First-principles data

Crystal  System  Functional  Remark  ε(+/-) − Ev [eV]
zircon (ZrSiO4)  interstitial H atom (H_i)  G0W0@r2SCAN + r2SCAN relaxation energies  a lower state may be missing; the host's gap may be too narrow; not converged with the cell's size; not checked against measurements  5.09